Computed values

MgPd5Ag4 (P4/mmm, tetragonal) by r2SCAN meta-GGA => stiffness matrix element C11 140 GPa, stiffness matrix element C12 122 GPa, stiffness matrix element C13 127 GPa, stiffness matrix element C33 141 GPa, stiffness matrix element C44 84.2 GPa, stiffness matrix element C66 80.6 GPa
CaRu2Ga3 (P6/mmm) by r2SCAN meta-GGA => enthalpy of formation -0.4 eV/atom
Y6InSi2Te3 (C2/m) by r²SCAN+rVV10 => resistivity–mean free path product along the worst axis 78.9 ×10⁻¹⁶ Ω m²
CeIr3 (P6_3/mmc, hexagonal) by r2SCAN meta-GGA => magnetisation μ0M 0.013 T, spin polarization at EF 3 %